Comparing methods with experiment: density

thortveitite-type In2Si2O7: calculated: r²SCAN 5.01 g/cm³; DFT-LDA 5.119 g/cm³; HSE 5.01 g/cm³; GGA-PBE 4.835 g/cm³; GGA-PBEsol 4.982 g/cm³ | measured: 5112 kg/m³, or 5.112 g/cm³
KAuBr4 (P21/c): calculated: r2SCAN+rVV10 4.92 g/cm³ | measured: 4.84 g/cm³ (pycnometry)
hexagonal CoS: calculated: GGA-PBEsol 6.351 g/cm³; r²SCAN 5.78 g/cm³; r2SCAN+rVV10 5.85 g/cm³; GGA-PBE 6.07 g/cm³ | measured: 5.45 g/cm³ (sulfur-rich CoS1+x, x = 0.04-0.13); 5.95 g/cm³
NH4MnPO4·H2O (Pmn21): calculated: r2SCAN+U+rVV10 2.55 g/cm³ | measured: 2.49 g/cm³ (orthorhombic)
α-RuP4 (P21/c): calculated: GGA-PBE 4.78 g/cm³; GGA-PBEsol 4.922 g/cm³; r2SCAN+rVV10 4.85 g/cm³; r²SCAN 4.82 g/cm³; HSE 4.895 g/cm³ | measured: 4.86 g/cm³ (r (CdP4 type), 298 K, X-ray density)
Ta3I7 (Cmce): calculated: r2SCAN+rVV10 6.84 g/cm³; rev-vdW-DF2 6.89 g/cm³ | measured: 6.85 g/cm³
body-centered cubic La: calculated: GGA-PBEsol 6.603 g/cm³; r²SCAN 6.014 g/cm³; GGA-PBE 6.08 g/cm³; r2SCAN+rVV10 6.16 g/cm³ | measured: 5.98 g/cm³ (γ); 5.97 g/cm³ (γ, higher allotrope, not at 20 C); 5.962 g/cm³ (γ, bcc, high-temperature phase, actual measurement temperature unclear)
stenonite (Sr2Al(CO3)F5): calculated: HSE 3.79 g/cm³; r²SCAN 3.85 g/cm³ | measured: 3.86 g/cm³ (stenonite, monoclinic)
szomolnokite (FeSO4·H2O): calculated: GGA-PBEsol 3.11 g/cm³; r²SCAN 3.09 g/cm³; r2SCAN+U 3.07 g/cm³ | measured: 3.08 g/cm³ (szomolnokite, from X-ray cell); 2.97 g/cm³ (monoclinic); 3.05 g/cm³ (szomolnokite, X-ray density)
HBO2 (P21/c): calculated: r²SCAN 2.05 g/cm³; r2SCAN+rVV10 2.17 g/cm³ | measured: 2.045 g/cm³ (monoclinic, single crystal)
α-GaO(OH) (Pnma): calculated: GGA-PBEsol 5.232 g/cm³; r²SCAN 5.2 g/cm³; HSE06+D3 5.31 g/cm³; HSE 5.181 g/cm³; PBE0 5.19 g/cm³ | measured: 5.23 g/cm³ (orthorhombic, 298 K); 5.2 g/cm³ (orthorhombic)
ε-Ti2N (P42/mnm): calculated: GGA-PBEsol 5.048 g/cm³; r²SCAN 4.95 g/cm³; GGA-PBE 4.895 g/cm³; r2SCAN+rVV10 4.98 g/cm³ | measured: 4.913 g/cm³ (X-ray density); 4.91 g/cm³ (X-ray density)